When AlHMe2 adsorbed on Si(100)-(2×1), with one H on each dimer atom (coverage 0.85 per nm², intact) is calculated with r²SCAN+rVV10 (remark: at best metastable, as a reacted form is lower in r2SCAN+rVV10), the length of the shortest adsorbate-to-surface Al-H bond is 2.18 Å and the largest-magnitude change in Al-H bond length on adsorption (signed) is 0.021 Å.
We ran r²SCAN+rVV10 on AlMe2(OiPr) adsorbed on Ge(100)-(2×1), with one H on each dimer atom (undissociated, 0.78 molecules/nm²) (remark: at best metastable, as a reacted form is lower in r2SCAN+rVV10) and found that its length of the shortest adsorbate-to-surface Al-H bond is 2.03 Å, its largest-magnitude change in Al-C bond length on adsorption (signed) is 0.012 Å and its largest-magnitude change in Al-O bond length on adsorption (signed) is 0.011 Å.
When AlMe3 adsorbed on Si0.5Ge0.5(100)-(2×1), with one H on each dimer atom (undissociated, 0.82 molecules/nm²) is calculated with r²SCAN+rVV10 (remark: one random arrangement of the alloy; at best metastable, as a reacted form is lower in r2SCAN+rVV10), the length of the shortest adsorbate-to-surface Al-H bond is 1.98 Å and the largest-magnitude change in Al-C bond length on adsorption (signed) is 0.015 Å.